DFT results

formula & case & functional & remark & zero-point contribution to the precursor-state energy (referenced to the gas-phase molecule and pristine glass) [eV] \\
\hline
amorphous LaAlO3 & reaction Al-O + NH3 → Al-NH2 + H-O of one molecule with one Al-O bond, at one 1.76 Å bond picked as typical, with the attacked Al bonded to 4 O, and the leaving O to 2 Al and 1 La at angles of 120° and 134° to the bond & r²SCAN+rVV10 & a learned potential made the glass; other bonds change too & 0.16 \\